First-principles data

| crystal | symmetry | functional | maximum polar-mode LO frequency ωLO [cm⁻¹] | measured |
|---|---|---|---|---|
| CsTmSiS4 | P2_12_12_1, No. 19 | r2SCAN and r2SCAN+rVV10 | 589 | - |
| double perovskite Ba2ZnMoO6 | - | r²SCAN | 699 | - |
| AgIrF5 | C2/c, No. 15 | r2SCAN and HSE06 | 633 | - |
| Ca5As3F | I4/mcm | r²SCAN | 365 | - |
| Zr(SeO3)2 | P2_1/c, No. 14 | r²SCAN | 914 | - |
| CaB2C6 | Fmm2, No. 42 | r²SCAN | 1461 | - |
| rippite (KNbSi2O7) | - | r²SCAN | 1277 | - |
| SrCa2BiN | P4/mmm | r2SCAN and r2SCAN+rVV10 | 407 | - |
| SeO2 | P4_2/mbc, No. 135 | r2SCAN and r2SCAN+rVV10 | 945 | - |
| ZnNiF6 | R-3, No. 148 | r2SCAN+U | 685 | - |
| BaAu2SnS4 | C222_1, No. 20 | r2SCAN and r2SCAN+rVV10 | 353 | - |
| KZnBe3F9 | P-6c2, No. 188 | r²SCAN | 986 | - |
| SrAgSbTe3 | P21/m | r2SCAN and r2SCAN+rVV10 | 162 | - |
| Ag2MgSnTe4 | I-4, No. 82 | r2SCAN and r2SCAN+rVV10 | 261 | - |
| Pd2AuF8 | C2/m | r2SCAN and HSE06 | 603 | - |
| In2SiF6 | Fmmm, No. 69 | r2SCAN and r2SCAN+rVV10 | 822 | - |
| InGa2MoO6 | C2/c, No. 15 | r2SCAN+U and HSE06 | 757 | - |
| Ag2Cu(NO3)4 | P-1, No. 2 | r2SCAN and HSE06 | 1535 | - |
| BaZnTi2O6 | C2/c, No. 15 | r²SCAN | 891 | - |
| MnC4N6 | Pnnm | r2SCAN and HSE06 | 2343 | - |
| K4Re2OCl10 | I4/mmm | r2SCAN+rVV10 and HSE06 | 874 | - |
| rock-salt SrS | Fm-3m | r2SCAN and r2SCAN+rVV10 | 293 | zone-centre LO phonon = 284 cm⁻¹ (NaCl type) |
| MnFe(BO3)2 | P-1, No. 2 | r2SCAN+U and HSE06 | 1409 | - |
| Ca2(PO4)Cl | Pbcm, No. 57 | r²SCAN | 1122 | - |